B2H6 adsorbed on hydroxylated monoclinic ZrO2(-111), with 4.5 bridging OH per nm², coverage 0.75 per nm², intact / r2SCAN+rVV10 (remark: at best metastable, as a reacted form is lower in r2SCAN+rVV10) / min. d(H–Zr), adsorbate H to surface Zr 2.49 Å / largest-magnitude change in B-H bond length on adsorption (signed) 0.017 Å